Calculated properties

S diffusion into the Ru(10-10) surface, θ = 1.4 S atoms nm⁻², penetration from the preferred surface site to the preferred site 2.15–4.3 Å deep; BEEF-vdW on rescaled rev-vdW-DF2 geometries (remark: not checked against measurements; the saddle leads to a state with a displaced host atom); overall energy barrier without zero-point correction 6.26 eV